First-principles data

| Formula | System | Functional | Remark | Thermochemical threshold E_th(0 K) [eV] |
|---|---|---|---|---|
| the gas-phase dissociative electron attachment e⁻ + GeF(NH2) → GeF + NH2⁻ | - | CCSD(T)//ωB97X-D3(BJ) | not checked against measurements | 3.18 |
| the gas-phase dissociative ionization e⁻ + BMe2I → BMe2 + I⁺ + 2 e⁻ | - | CCSD(T)//ωB97X-D3(BJ) | not checked against measurements | 13.91 |
| SiI2⁺ formation from gas-phase SiOI2 (e⁻ + SiOI2 → SiI2⁺ + O + 2e⁻) | - | B2GP-PLYP-D3(BJ)//ωB97X-D3(BJ) | not checked against measurements | 14.10 |
| Br-loss channel forming SiClBr2⁻ in DEA to gaseous SiClBr3 | - | ωB97M-V//ωB97X-D3(BJ) | not checked against measurements | 0.65 |
| gas-phase dissociative ionization e⁻ + GaMe3(NH3) → GaMe2(NH3)⁺ + CH3 + 2 e⁻ | - | r2SCAN-D4//ωB97X-D3(BJ) | not checked against measurements | 8.06 |
| gas-phase dissociative ionization e⁻ + Ru(EtCp)(CO) → Ru(CO)⁺ + EtCp + 2 e⁻ | - | B2GP-PLYP-D3(BJ)//ωB97X-D3(BJ) | not checked against measurements | 11.50 |
| Cl-loss channel forming WSCl3⁻ in DEA to gaseous WSCl4 | - | r2SCAN-D4//ωB97X-D3(BJ) | not checked against measurements | 0.77 |
| appearance of H⁺ from gaseous SiH3(SH) under electron impact (co-products: SiH2(SH) + 2 e⁻) | - | B2GP-PLYP-D3(BJ)//ωB97X-D3(BJ) | not checked against measurements | 17.30 |
| the gas-phase dissociative ionization e⁻ + TaF3(NH2) → TaF2(NH2) + F⁺ + 2 e⁻ | - | CCSD(T)//ωB97X-D3(BJ) | not checked against measurements | 23.00 |
| PHCl⁺ formation from gas-phase PH2Cl (e⁻ + PH2Cl → PHCl⁺ + H + 2e⁻) | - | B2GP-PLYP-D3(BJ)//ωB97X-D3(BJ) | not checked against measurements | 12.23 |
| the gas-phase ion-pair formation e⁻ + Nb(NH2)5 → Nb(NH2)4⁺ + NH2⁻ + e⁻ | - | r2SCAN-D4//ωB97X-D3(BJ) | not checked against measurements | 7.71 |
| the gas-phase dissociative electron attachment e⁻ + CBrI3 → CI3⁻ + Br | - | PBE0-D3(BJ)//ωB97X-D3(BJ) | not checked against measurements | -0.23 |
| appearance of Br⁺ from gaseous CFBr2 under electron impact (co-products: CFBr + 2 e⁻) | - | CCSD(T)//ωB97X-D3(BJ) | not checked against measurements | 13.50 |
| appearance of F⁺ from gaseous ZrF3(OH) under electron impact (co-products: ZrF2(OH) + 2 e⁻) | - | CCSD(T)//ωB97X-D3(BJ) | not checked against measurements | 24.07 |
| appearance of H⁺ from gaseous GeH2Br under electron impact (co-products: GeHBr + 2 e⁻) | - | PBE0-D3(BJ)//ωB97X-D3(BJ) | not checked against measurements | 15.55 |
| the gas-phase dissociative electron attachment e⁻ + PCl2(OtBu) → PCl2 + OtBu⁻ | - | B2GP-PLYP-D3(BJ)//ωB97X-D3(BJ) | not checked against measurements | 1.89 |
| gas-phase dissociative electron attachment e⁻ + MgCl(OEt) → Mg(OEt)⁻ + Cl | - | r2SCAN-D4//ωB97X-D3(BJ) | not checked against measurements | 3.62 |
| the gas-phase dissociative ionization e⁻ + FeI2(CO)3 → FeI2(CO)2 + CO⁺ + 2 e⁻ | - | PBE0-D3(BJ)//ωB97X-D3(BJ) | not checked against measurements; a ground state's spin is unsure | 14.41 |
| gas-phase DEA reaction C2F4 + e⁻ → C2F3 + F⁻ | parent molecule: tetrafluoroethylene | CCSD(T)//ωB97X-D3(BJ) | not checked against measurements | 2.07 |
| appearance of O⁺ from gaseous PO(OH) under electron impact (co-products: P(OH) + 2 e⁻) | - | r2SCAN-D4//ωB97X-D3(BJ) | not checked against measurements | 20.66 |
| gas-phase dissociative electron attachment e⁻ + BMe2(OCH2CF3) → BMe(OCH2CF3) + CH3⁻ | - | r2SCAN-D4//ωB97X-D3(BJ) | not checked against measurements | 4.22 |
| the gas-phase ion-pair formation e⁻ + SiH2(OiPr) → SiH(OiPr)⁺ + H⁻ + e⁻ | - | r2SCAN-D4//ωB97X-D3(BJ) | not checked against measurements | 9.77 |
| gas-phase dissociative ionization e⁻ + InHEt → InEt⁺ + H + 2 e⁻ | - | r2SCAN-D4//ωB97X-D3(BJ) | not checked against measurements | 8.35 |
| I-loss channel forming CHI⁻ in DEA to gaseous CHI2 | - | PBE0-D3(BJ)//ωB97X-D3(BJ) | not checked against measurements | 0.91 |
| gas-phase dissociative ionization e⁻ + Al(iPr)Cl → Al(iPr)⁺ + Cl + 2 e⁻ | - | ωB97M-V//ωB97X-D3(BJ) | not checked against measurements | 10.74 |
| the gas-phase dissociative ionization e⁻ + Se(SiMe3)2 → Se(SiMe3)⁺ + SiMe3 + 2 e⁻ | - | CCSD(T)//ωB97X-D3(BJ) | not checked against measurements | 12.05 |
| gas-phase DEA reaction CHFClI + e⁻ → CHFCl + I⁻ | - | ωB97M-V//ωB97X-D3(BJ) | not checked against measurements | -0.92 |
| PtCl⁺ formation from gas-phase PtOCl (e⁻ + PtOCl → PtCl⁺ + O + 2e⁻) | - | CCSD(T)//ωB97X-D3(BJ) | not checked against measurements; some of this molecule's thresholds have a large triples correction; a ground state's spin is unsure | 13.63 |
| the gas-phase dissociative ionization e⁻ + CH2NH2 → NH2CH + H⁺ + 2 e⁻ | parent molecule: aminomethyl radical | ωB97M-V//ωB97X-D3(BJ) | not checked against measurements | 16.52 |
| ion-pair production in the gas phase (e + MnCl(CO) → CO⁺ + MnCl⁻ + e) | - | B2GP-PLYP-D3(BJ)//ωB97X-D3(BJ) | not checked against measurements; spin-contaminated | 12.96 |
| gas-phase dissociative ionization e⁻ + Rh(C5Me5)(C2H4) → Rh(C2H4) + C5Me5⁺ + 2 e⁻ | - | B2GP-PLYP-D3(BJ)//ωB97X-D3(BJ) | not checked against measurements | 10.39 |
| H-loss channel forming TaCl⁻ in DEA to gaseous TaHCl | - | r2SCAN-D4//ωB97X-D3(BJ) | not checked against measurements; includes a large, rough spin-orbit shift; a ground state's spin is unsure | 1.90 |